Simulation summary

formula	symmetry	case	experiment	theory	remark	result
trigonal WSTe	P-3m1, No. 164	+1.6% biaxial strain parallel to (0001)	-	HSE06+D3(BJ)	-	calculated bandgap energy 0.74 eV
monoclinic Cd4K2RbCsAs4	C2/m, No. 12	uniaxial strain ∥ [001]: +2.4%	-	PBEsol	-	lowest q = 0 optical phonon frequency ν_opt (minus sign if imaginary) 35.92 cm^-1
monoclinic lanthanum scandium indium nitride (LaScIn2N4)	C2/m, No. 12	-	-	PBEsol	-	formation enthalpy -0.73 eV atom⁻¹
trigonal Al6N5As	P31m, No. 157	-	-	HSE06	doubtful	hole effective mass (harmonic mean over directions) 1.588 m_e
orthorhombic cesium indium selenide (CsInSe)	Cmcm, No. 63	-	-	HSE06	-	calculated bandgap energy 0.18 eV
zinc-blende CdSe	F-43m	-2.4% uniaxial strain along [111]	-	Stillinger-Weber (force field)	-	strain energy per atom 4.424 meV per atom; uniaxial stress (tension positive) -2.120 GPa
tetragonal SiC	P42/mnm, No. 136	-0.8% biaxial strain parallel to (001)	unstrained SiC (3C, F-43m): smallest direct gap 6.0 eV (298 K)	HSE06	-	calculated smallest direct gap 3.700 eV
Cd2Hg2SeTe3	P3m1	-	-	HSE06	-	calculated bandgap energy 0.25 eV
trigonal magnesium cadmium tin sulfide (MgCdSnS3)	P3m1, No. 156	-0.5% biaxial strain parallel to (11-20)	-	PBEsol	-	lowest q = 0 optical phonon frequency ν_opt (minus sign if imaginary) 67.62 cm^-1
monoclinic ScK2SbTe3S	Pm, No. 6	-	-	PBEsol	-	bulk elastic modulus 32 GPa
PtS2Cl2	C2/m	-	-	HSE06+D3	without LO-TO splitting	highest phonon wavenumber at q = 0 (without LO–TO splitting) 488 cm^-1
RbVOBr2Cl2	C2	-	-	SOGGA	-	mean atomic volume 27.1 Å^3/atom
rhombohedral In4Se3S	R3m, No. 160	at p = 2 GPa	-	rVV10	-	calculated bandgap energy 0.18 eV
tetragonal rubidium fluoride (RbF2)	I4/mmm, No. 139	uniaxial [100] strain of +3%, laterally clamped	-	SevenNet-l3i5 (machine-learned potential)	-	strain energy per atom 2.474 meV per atom; uniaxial stress (tension positive) 1.302 GPa
tetragonal copper silver indium selenide (CuAgIn2Se4)	I-4, No. 82	-	-	SOGGA	-	mean atomic volume 25.4 Å^3/atom
orthorhombic lanthanum molybdenum nitride (LaMoN3)	Ama2, No. 40	-	-	SCAN+rVV10	-	formation enthalpy -1.16 eV atom⁻¹